Computed values

## NiHf2S4 (Cm, monoclinic), temperature: 600
scattering in proportion to the density of states in r2SCAN with spin-orbit coupling results
Seebeck coefficient α (no doping, 600 K, 1/τ ∝ DOS): 182 μV/K

## zuktamrurite (iron diphosphide), temperature: 600
scattering in proportion to the density of states in r2SCAN with spin-orbit coupling results
Seebeck coefficient α (no doping, 600 K, 1/τ ∝ DOS): -532 μV/K

## Cu2SiSe3 (Imm2, orthorhombic), temperature: 600
scattering in proportion to the density of states in r2SCAN with spin-orbit coupling results
Seebeck coefficient α (no doping, 600 K, 1/τ ∝ DOS): -58 μV/K

## RbLiCd2Bi2 (P-3m1, trigonal), temperature: 600
scattering in proportion to the density of states in r2SCAN with spin-orbit coupling results
Seebeck coefficient α (no doping, 600 K, 1/τ ∝ DOS): -78 μV/K

## Nd3LuN4 (P4/mmm, tetragonal), temperature: 600
scattering in proportion to the density of states in r2SCAN with spin-orbit coupling results
Seebeck coefficient α (no doping, 600 K, 1/τ ∝ DOS): -119 μV/K

## copper zinc tin selenide (Cu2ZnSnSe4) (Pmm2, orthorhombic), temperature: 600
scattering in proportion to the density of states in r2SCAN with spin-orbit coupling results
Seebeck coefficient α (no doping, 600 K, 1/τ ∝ DOS): -83 μV/K

## Li2CeP2 (P-3m1, trigonal), temperature: 600
scattering in proportion to the density of states in r2SCAN with spin-orbit coupling results
Seebeck coefficient α (no doping, 600 K, 1/τ ∝ DOS): 767 μV/K

## Y2SiCl2 (P63mc), temperature: 600, bands: hse06
Boltzmann transport with scattering in proportion to the density of states (r2SCAN's bands fitted to HSE06's, with spin-orbit coupling) results
Seebeck coefficient α (no doping, 600 K, 1/τ ∝ DOS): -263 μV/K

## Ca2RuH4 (I4/mmm, tetragonal), temperature: 600, bands: hse06
Boltzmann transport with scattering in proportion to the density of states (r2SCAN's bands fitted to HSE06's, with spin-orbit coupling) results
Seebeck coefficient α (no doping, 600 K, 1/τ ∝ DOS): -141 μV/K

## TiSe3 (Pmmn), temperature: 600
scattering in proportion to the density of states in r2SCAN with spin-orbit coupling results
Seebeck coefficient α (no doping, 600 K, 1/τ ∝ DOS): 94 μV/K

## gallium germanium telluride (GaGeTe) (R-3m, rhombohedral), temperature: 600
scattering in proportion to the density of states in r2SCAN with spin-orbit coupling results
Seebeck coefficient α (no doping, 600 K, 1/τ ∝ DOS): -265 μV/K